Computed values

compound; system; functional; remark; result
amorphous SiO2 with one OH group to six Si (modelled as Si36O75H6); reaction Si-O + CH3OH → Si-OCH3 + H-O of one molecule with one Si-O bond, at one 1.62 Å bond picked as typical, with the attacked Si bonded to 4 O, and the leaving O to 2 Si at an angle of 128° to the bond, at the transition state; r2SCAN+rVV10; "the glass is a bond-switching model; the highest of 2 saddles; a higher saddle may lie on the way"; "Bader charge on the attacked Si atom 3.26 e; AIM charge on the departing oxygen atom -1.47 e; AIM charge on the oxygen atom from the reactant molecule -1.39 e; QTAIM charge of the transferred H atom 0.64 e"
V_O with added H near the a-SiO2/a-InGaZnO4 interface (model 2); 5.7 Å deep in a-SiO2, measured from interface 2; r²SCAN; "one site in one model; a lower state of another sort isn't counted; not checked against measurements"; H binding energy with E_F at the conduction band edge of a-InGaZnO4 (free-atom reference, positive = bound) 3.90 eV
alpha-Si3N4; Ce_Si, Wyckoff 6c, CN = 4 (N), d_avg = 1.74 Å; r²SCAN; the spin is unsure; "number of unpaired electrons (q = +2) 0.0; Ce local moment for q = +1 (PAW sphere) 0.00 μB"
AlAs; Ge_Al, total magnetic moment 0 μB for q = +1 and 1 μB for q = 0; DD-r2SCAN; such values missed their lab check; "ΔE_rel at q = +1, initial geometry q = 0 0.24 eV; Huang–Rhys factor in charge state +1, starting from the geometry of charge state 0 9.3; effective phonon energy ħΩ in charge state +1, along the +1/0 configuration coordinate 24 meV; ΔE_rel at q = 0, initial geometry q = +1 0.22 eV; Huang–Rhys factor in charge state 0, starting from the geometry of charge state +1 9.2; effective phonon energy ħΩ in charge state 0, along the +1/0 configuration coordinate 22 meV"